r²SCAN run on Hf2Ti3Sn4N3(0001) slab (space group R3m) finished: surface energy γ = 0.40 J m⁻²
r²SCAN run on CsInO2(1 1 0) slab (space group Pna21) finished: surface energy γ = 0.64 J m⁻²
r2SCAN+U run on NiAlO(AsO4) (space group Pnma) finished: modulus of rigidity (G) = 75 GPa, elastic modulus = 195 GPa
r²SCAN run on Li2MgZrO4 (space group Imm2), V_O^{0}, O-rich finished: E_form = 7.22 eV
r2SCAN+rVV10 run on Zr2Si(1 1 2) slab (space group I4/mcm) finished: surface energy γ = 2.37 J m⁻²
HSE run on Mg3Ga3N5 (space group P2/m) finished: calculated minimum direct band gap = 2.37 eV, density ρ = 4.51 g/cc
r2SCAN+U ΔSCF, scaled to measurement run on LuCuO2 (space group R-3m) finished: estimated energy of the first Ce³⁺ 4f–5d absorption band = 2.52 eV
DFT-LDA run on CuNi3Te8 (space group P-3m1) finished: density ρ = 8.12 g/cc, energy relative to the most stable decomposition products = 6 meV per atom, Fermi-level density of states = 0.53 per eV per atom
r²SCAN run on CaScIr (space group P4/nmm) finished: bulk modulus B = 67 GPa
r2SCAN+rVV10, without spin-orbit coupling, averaged at 300 K, over all directions run on Mg2CdBe2Te5 (space group Cc) finished: average hole effective mass = 0.84 mₑ
r²SCAN run on NaSiBO4 (space group P1), element: Na finished: sodium binding energy (weakest-bound atom) = 5.24 eV, deintercalation potential of the least strongly bound Na atom = 5.24 V, partial atomic volume of the most easily extracted sodium atom = 0.4 Å3, change in net cell magnetisation due to a single neutral Na vacancy = 1 μ_B, onset potential for sodium extraction = 5.24 V
r²SCAN run on BaPtSi(1 1 0) slab (space group P213) finished: vacuum work function = 2.08 eV